Computed values

W on Ga's site with added H near the interface of amorphous Al2O3 on β-Ga2O3(-201), distance into β-Ga$_2$O$_3$ from interface 1: 0.3 Å by DFT-r2SCAN (remark: one site in one model; the passivant doesn't stay bonded at the defect; not checked against measurements) → hydrogen binding energy (positive when bound, relative to the free atom) for a charge-conserving reaction at q = +3 2.33 eV, hydrogen binding energy (positive when bound, relative to the free atom) for a charge-conserving reaction at q = +2 1.60 eV, binding energy (positive if bound) relative to a free H atom (Fermi level at the VBM of β-Ga2O3) 4.23 eV, binding energy (positive if bound) relative to a free H atom (Fermi level at mid-gap of β-Ga2O3) 2.72 eV
Si vacancy with added H near the interface of pseudomorphic Si0.75Ge0.25 on Si(001), at a depth of 3.4 Å in the Si from interface 1 by DFT-r2SCAN (remark: one site in one model; not checked against measurements) → hydrogen binding energy (positive when bound, relative to the free atom) for a charge-conserving reaction at q = +1 3.09 eV, hydrogen binding energy (positive when bound, relative to the free atom) for a charge-conserving reaction at q = -1 3.05 eV, hydrogen binding energy (positive when bound, relative to the free atom) for a charge-conserving reaction at q = -2 2.73 eV, energy released on binding a free H atom with the Fermi level in the middle of the Si$_{0.75}$Ge$_{0.25}$ band gap 3.08 eV, energy gain on capture of a neutral H atom from vacuum (Fermi level at the Si$_{0.75}$Ge$_{0.25}$ conduction-band minimum, positive if exothermic) 2.88 eV
defect complex of N_O and H near the interface of amorphous SiO$_2$ on amorphous InGaZnO$_4$, in the amorphous SiO$_2$, 1.3 Å away from interface 1 by HISS (remark: one site in one model; not checked against measurements) → hydrogen binding energy (positive when bound, relative to the free atom) for a charge-conserving reaction at q = 0 5.09 eV, binding energy with respect to atomic H (positive = exothermic binding) at E$_F$ = E$_V$ + E$_g$/2 of amorphous InGaZnO$_4$ 5.09 eV, hydrogen binding energy (positive when bound, relative to the free atom) for E$_F$ at the bottom of the conduction band of amorphous InGaZnO$_4$ 4.01 eV
S on N's site with added H near the interface of Al2O3 on GaN(0001), 4.1 Å from the Al$_2$O$_3$/Ga-face GaN(0001) interface (interface 1), on the GaN side by DFT-r2SCAN (remark: one site in one model; not checked against measurements) → hydrogen binding energy (positive when bound, relative to the free atom) for a charge-conserving reaction at q = +1 -0.35 eV, energy gain on capture of a neutral H atom from vacuum (Fermi level at the GaN conduction-band minimum, positive if exothermic) 0.96 eV